MnGaGe (P4/nmm), Pb substituting for Ge, 12.5% Pb by DFT-r2SCAN -> lattice constant a 4.110 Å, lattice constant c 5.940 Å, mean distance from the doped site to its 9 nearest neighbours 2.864 Å, change in volume per atom 5.621 %
VYO4 (I41/amd, tetragonal), Ge atom occupying a vanadium lattice site, 1 out of 6 by DFT-r2SCAN -> lattice constant a 7.130 Å, lattice constant c 6.319 Å, mean distance from the doped site to its 4 nearest neighbours 1.752 Å, change in volume per atom 0.348 %